Formula & Symmetry & System & Functional & Remark & Formation energy [eV per atom] \\
\hline
trigonal Sc$_4$C$_2$F$_3$ & P-3m1 & - & BEEF-vdW & - & -2.18 \\
Sr3Ca2Al5Sn & P-6m2 & - & WC & doubtful: it includes the strain energy of another functional's geometry & -0.36 \\
Y5Bi4Sb & Immm & - & r2SCAN & - & -1.20 \\
In5AsSb4 & I-4 & - & GAM & doubtful: it includes the strain energy of another functional's geometry & -0.04 \\
monoclinic Ni$_4$TiZrHfP$_4$ & Pm & - & SevenNet-0 (machine-learned potential) & - & -1.00 \\
triclinic AlGaMgSe$_2$TeS & P1 & - & HSE06 & - & -0.96 \\
Co5GeSi4 & P4/m & - & PET-OMat-S (machine-learned potential) & - & -0.33 \\
orthorhombic Al$_2$In$_3$P$_4$As & Imm2 & - & PET-MAD-S 1.6 (machine-learned potential) & - & -0.49 \\
monoclinic MoOI$_3$Cl & Cm & - & LDA & - & -1.37 \\
TiTaCo2Al4 & P4mm & - & HSE06 & - & -0.23 \\
monoclinic InTl$_5$Au$_6$Ba$_2$ & Pm & - & PBEsol & - & -0.35 \\
tetragonal IrCs$_2$Cl$_4$Br$_2$ & I4/mmm & - & PBEsol & - & -1.26 \\
rhombohedral RhTeS$_2$ & R-3m & - & r²SCAN+SOC & - & -0.36 \\
Hf5RhSb2 & I4/mcm & - & SOGGA & doubtful: it includes the strain energy of another functional's geometry & -0.61 \\
tetragonal Cd$_2$ZnMgLi$_4$As$_4$ & I-42m & - & r2SCAN & - & -0.66 \\
monoclinic HgAg$_4$Ge$_2$S$_7$ & Cc & - & WC & - & -0.30 \\
orthorhombic CuAu$_2$ & Pnma & - & SevenNet-l3i5 (machine-learned potential) & - & -0.03 \\
Y5PdCu4 & P4/mmm & - & PET-OMAD-S (machine-learned potential) & - & -0.36 \\
NbTe$_{4}$W & Cm, #8 & two-dimensional (2D) nanosheet, number of layers: 1 & r²SCAN+rVV10 & - & -0.21 \\
hexagonal ZnTi$_4$GeC$_2$ & P-6m2 & - & PET-MAD-S 1.6 (machine-learned potential) & - & -0.80 \\
Li3OsO4 & C2/m & - & r²SCAN+D3(BJ) & not the ground state; doubtful: it includes the strain energy of another functional's geometry & -1.80 \\
Bi4Si3O12 & I-43d & - & revTPSS & doubtful: it includes the strain energy of another functional's geometry & -2.04 \\
orthorhombic MoTiHf$_6$C$_6$N$_2$ & Imm2 & - & PET-OMat-S (machine-learned potential) & - & -1.09 \\
tetragonal CeRh2Ge2 & I4/mmm & - & r2SCAN & doubtful: it includes the strain energy of another functional's geometry & -0.93 \\
orthorhombic BaCaGa6SiGe & Amm2 & - & r2SCAN & - & -0.37 \\
orthorhombic Cr$_3$V & Cmcm & - & optPBE-vdW & doubtful: it includes the strain energy of another functional's geometry & -0.05 \\
CaRhSiN & P4/nmm & - & PBEsol & - & -1.11 \\
orthorhombic Co$_2$MoTi$_3$Ge$_3$ & Amm2 & - & r2SCAN & - & -0.53 \\
orthorhombic CoIr$_6$Ru$_5$ & Immm & - & optPBE-vdW & doubtful: it includes the strain energy of another functional's geometry & 0.00 \\
orthorhombic CuCsS & Cmcm & - & r²SCAN+SOC & doubtful: it includes the strain energy of another functional's geometry & -0.92 \\
monoclinic Sr$_2$CN$_2$ClBr & Cm & - & vdW-DF-C09 & doubtful: it includes the strain energy of another functional's geometry & -1.88 \\
Sc3Pd2Cu & P-3m1 & - & MACE-MPA-0 (machine-learned potential) & - & -0.69 \\